Zr2ZnGa2 [Fdd2]; r²SCAN; bare plasma frequency ωpl: 3.50 eV; root-mean-square Fermi velocity: 3.74 ×10⁵ m/s; bulk resistivity × electron mean free path: 15.4 ×10⁻¹⁶ Ω m²; ωp,min: 2.90 eV; ħω_p (max): 4.04 eV; ρ0λ along the best axis: 12.0 ×10⁻¹⁶ Ω m²
N14O2Pa9 [P-3]; r²SCAN; imaginary part of the interband dielectric function at 3 eV: 12; imaginary part of the interband dielectric function at 5 eV: 6.6